First-principles data

InHI (#71) | DFT-PBEsol | orientationally averaged electronic relative permittivity ε$_{r}$,∞ 7.001 | zero-frequency electronic refractive index (directional average) 2.646